Calculated properties

When BeK$_{4}$P$_{2}$ (R$\bar{3}$m) (gap: HSE06, wavelength: 589, thickness: 500) is calculated with r²SCAN with independent particles and HSE06's gap, the difference in optical absorption threshold between polarizations is 0.10 eV, the abs. coeff. (589 nm) is 0.08 per μm, the maximum theoretical power conversion efficiency (PCE) of a solar absorber layer 500 nm thick is 9.3 % and the ion-clamped dielectric constant within the independent-particle approximation (IPA) is 4.47. We ran r²SCAN with independent particles and G0W0's gap on Rb2SnO2 (P212121) (gap: G0W0, wavelength: 589, thickness: 500) and found that its difference in optical absorption threshold between polarizations is 0.22 eV and its abs. coeff. (589 nm) is 0.00 per μm. We ran r²SCAN with independent particles and HSE06's gap on Cd$_{3}$CsLiO$_{4}$ (Cm) (gap: HSE06, wavelength: 450, thickness: 500) and found that its difference in optical absorption threshold between polarizations is 0.31 eV, its abs. coeff. (450 nm) is 8.10 per μm, its maximum theoretical power conversion efficiency (PCE) of a solar absorber layer 500 nm thick is 23.6 % and its ion-clamped dielectric constant within the independent-particle approximation (IPA) is 4.26. When wurtzite CdSe (gap: G0W0, wavelength: 589, thickness: 500) is calculated with r²SCAN+rVV10 with independent particles and G0W0's gap, the difference in optical absorption threshold between polarizations is 0.05 eV, the abs. coeff. (589 nm) is 4.39 per μm, the maximum theoretical power conversion efficiency (PCE) of a solar absorber layer 500 nm thick is 25.4 % and the ion-clamped dielectric constant within the independent-particle approximation (IPA) is 5.87. Measurements on it find an electronic permittivity of 5.8 (wurtzite). We ran r²SCAN+rVV10 with independent particles and HSE06's gap on MoO3 (Pm) (gap: HSE06, wavelength: 589, thickness: 500) and found that its difference in optical absorption threshold between polarizations is 0.50 eV, its abs. coeff. (589 nm) is 0.00 per μm, its maximum theoretical power conversion efficiency (PCE) of a solar absorber layer 500 nm thick is 1.0 % and its ion-clamped dielectric constant within the independent-particle approximation (IPA) is 5.37. Experimentally, MoO3 (Pnma) has an electronic permittivity of 5.31. We ran r²SCAN with independent particles and r²SCAN's gap on LT-H$_{4}$Mg$_{2}$Ni (gap: own, wavelength: 589, thickness: 500) and found that its difference in optical absorption threshold between polarizations is 0.24 eV, its abs. coeff. (589 nm) is 0.23 per μm, its maximum theoretical power conversion efficiency (PCE) of a solar absorber layer 500 nm thick is 16.1 % and its ion-clamped dielectric constant within the independent-particle approximation (IPA) is 6.80. We ran r²SCAN with independent particles and G0W0's gap on LiPSr (P6$_{3}$/mmc) (gap: G0W0, wavelength: 589, thickness: 500) and found that its difference in optical absorption threshold between polarizations is 0.68 eV, its abs. coeff. (589 nm) is 0.00 per μm, its maximum theoretical power conversion efficiency (PCE) of a solar absorber layer 500 nm thick is 9.6 % and its ion-clamped dielectric constant within the independent-particle approximation (IPA) is 6.39. When Na$_{2}$S$_{5}$Si$_{2}$ (Cmcm) (gap: HSE06, wavelength: 589, thickness: 500) is calculated with r²SCAN with independent particles and HSE06's gap, the difference in optical absorption threshold between polarizations is 0.28 eV, the abs. coeff. (589 nm) is 0.00 per μm, the ion-clamped dielectric constant within the independent-particle approximation (IPA) is 4.15 and the V-number is 23.2. When BaN$_{9}$PSi$_{5}$ (Cm) (gap: G0W0, wavelength: 589, thickness: 500) is calculated with r²SCAN with independent particles and G0W0's gap, the difference in optical absorption threshold between polarizations is 0.30 eV, the abs. coeff. (589 nm) is 0.00 per μm, the ion-clamped dielectric constant within the independent-particle approximation (IPA) is 3.80 and the V-number is 53.2. When CsI$_{6}$Nb (C2/c) (gap: HSE06, wavelength: 589, thickness: 500) is calculated with r²SCAN+rVV10 with independent particles and HSE06's gap, the difference in optical absorption threshold between polarizations is 0.18 eV, the abs. coeff. (589 nm) is 39.74 per μm, the maximum theoretical power conversion efficiency (PCE) of a solar absorber layer 500 nm thick is 30.9 % and the ion-clamped dielectric constant within the independent-particle approximation (IPA) is 8.21. When Br$_{5}$In$_{4}$Na (Immm) (gap: HSE06, wavelength: 589, thickness: 500) is calculated with r²SCAN+rVV10 with independent particles and HSE06's gap, the difference in optical absorption threshold between polarizations is 0.46 eV, the abs. coeff. (589 nm) is 5.10 per μm, the maximum theoretical power conversion efficiency (PCE) of a solar absorber layer 500 nm thick is 13.8 % and the ion-clamped dielectric constant within the independent-particle approximation (IPA) is 6.65. We ran r²SCAN+rVV10 with independent particles and HSE06's gap on Cd$_{13}$Sb$_{10}$ (P$\bar{1}$) (gap: HSE06, wavelength: 589, thickness: 500) and found that its difference in optical absorption threshold between polarizations is 0.23 eV, its abs. coeff. (589 nm) is 59.94 per μm, its maximum theoretical power conversion efficiency (PCE) of a solar absorber layer 500 nm thick is 14.5 % and its ion-clamped dielectric constant within the independent-particle approximation (IPA) is 22.33. We ran r²SCAN+U with independent particles and r²SCAN+U's gap on BeCr$_{12}$GeO$_{21}$ (R3) (gap: own, wavelength: 589, thickness: 500) and found that its difference in optical absorption threshold between polarizations is 0.01 eV, its abs. coeff. (589 nm) is 0.00 per μm, its maximum theoretical power conversion efficiency (PCE) of a solar absorber layer 500 nm thick is 6.7 % and its ion-clamped dielectric constant within the independent-particle approximation (IPA) is 5.63. When Cs2P3 (Fmmm) (gap: HSE06, wavelength: 589, thickness: 500) is calculated with r²SCAN with independent particles and HSE06's gap, the difference in optical absorption threshold between polarizations is 0.26 eV, the abs. coeff. (589 nm) is 20.40 per μm, the maximum theoretical power conversion efficiency (PCE) of a solar absorber layer 500 nm thick is 19.7 % and the ion-clamped dielectric constant within the independent-particle approximation (IPA) is 5.91. When NaPZn (P4/nmm) (gap: HSE06, wavelength: 589, thickness: 500) is calculated with r²SCAN with independent particles and HSE06's gap, the difference in optical absorption threshold between polarizations is 0.44 eV, the abs. coeff. (589 nm) is 0.01 per μm, the maximum theoretical power conversion efficiency (PCE) of a solar absorber layer 500 nm thick is 12.2 % and the ion-clamped dielectric constant within the independent-particle approximation (IPA) is 7.84. We ran r²SCAN with independent particles and HSE06's gap on F$_{13}$K$_{5}$Th$_{2}$ (Amm2) (gap: HSE06, wavelength: 589, thickness: 500) and found that its difference in optical absorption threshold between polarizations is 0.49 eV, its abs. coeff. (589 nm) is 0.00 per μm, its maximum theoretical power conversion efficiency (PCE) of a solar absorber layer 500 nm thick is 0.0 %, its ion-clamped dielectric constant within the independent-particle approximation (IPA) is 2.19 and its V-number is 96.0. We ran r²SCAN+rVV10 with independent particles and HSE06's gap on AlLuSe$_{3}$ (Pnma) (gap: HSE06, wavelength: 589, thickness: 500) and found that its difference in optical absorption threshold between polarizations is 0.10 eV, its abs. coeff. (589 nm) is 0.00 per μm, its maximum theoretical power conversion efficiency (PCE) of a solar absorber layer 500 nm thick is 3.6 %, its ion-clamped dielectric constant within the independent-particle approximation (IPA) is 5.69 and its V-number is 12.5. When BiCaK (P4/nmm) (gap: HSE06, wavelength: 589, thickness: 500) is calculated with r²SCAN+rVV10 with independent particles and HSE06's gap, the difference in optical absorption threshold between polarizations is 0.26 eV, the abs. coeff. (589 nm) is 6.59 per μm, the maximum theoretical power conversion efficiency (PCE) of a solar absorber layer 500 nm thick is 24.6 % and the ion-clamped dielectric constant within the independent-particle approximation (IPA) is 6.96.